According to DFT (r2SCAN), Zr6MnBi2 [No. 189] (remark: doubtful) has an E_form of -0.35 eV per atom.
At the DFT (r2SCAN) level, Al3Ga3S6TeSe2 [Cm] shows an E_form of -0.91 eV per atom.
At the PET-OMAD-S (machine-learned potential) level, Cu3GaAl2Se6 [No. 5] shows an E_form of -0.55 eV per atom.
At the MS-B86bl level, Y3PSb2 [No. 139] (remark: doubtful: it includes the strain energy of another functional's geometry) shows an E_form of -1.33 eV per atom.